Computed values

WC predicts that the zinc telluride ZnTe (P6_422) has a theoretical largest eigenvalue gap in the neighborhood of the Fermi level of 0.369 eV and a theoretical occupied-unoccupied gap of 0.369 eV. In experiments on ZnTe (phase not stated), the band gap is 2.38 eV (77 K). AM05 predicts that the lanthanum scandium carbide LaScC (Pmmn) has a density of states N(E) averaged over approximately EF ± 0.4 eV of 0.971 states/eV per atom. HSE predicts that the Nb-W-Mo compound NbWMo (I4mm) has a theoretical electronic band gap of 0.0 eV. r²SCAN predicts that Sb substituting for Ti (SbTi) in S2Se2SnTi (Imm2) (1 in every 6 substituted) has a density of states N(E) averaged over approximately EF ± 0.4 eV of 0.252 states/eV per atom. GGA-PBEsol predicts that the (001) surface of In2BiTe (Cmcm) (12.3 Å film) has a surface energy per unit area of 0.2 J/m2. HSE predicts that the lanthanum yttrium bismuth antimonide La3YBi3Sb (Amm2) has a theoretical electronic band gap of 0.0 eV. GGA-PBEsol predicts that a neutral W vacancy defect (VW) in Ti-W-Ru compound Ti5WRu4 (P4/mmm) (40 atoms per supercell, pure elements as reference) has a defect formation enthalpy ΔHf of 1.9 eV. HSE predicts that Ge substituting for In (GeIn) (site 2 of 6) in As2In6NP3 (Pm) (1 in every 12 substituted) has a theoretical occupied-unoccupied gap of 0.000 eV. GGA-PBEsol gives the cobalt nitride Co8N (Fm-3m) a density of states N(E) averaged over approximately EF ± 0.4 eV of 1.084 states/eV per atom, a spin polarization near EF of -50.21 % and a largest atomic spin magnetic moment of 1.910 μB. GGA-PBEsol gives a neutral Sb interstitial (Sb_i) in CdCl6KSb (P312) (27 atoms per supercell, pure elements as reference) a defect formation enthalpy ΔHf of 2.1 eV. GGA-PBEsol predicts that a (110) slab of Y-Ag-Al compound YAg2Al (Fm-3m) (thickness t = 7.1 Å) has a surface energy per unit area of 1.2 J/m2. HISS+SOC gives a (010) slab of strontium vanadium oxide SrV2O6 (C2/m) (thickness t = 7.3 Å) an ionization potential of 8.0 eV.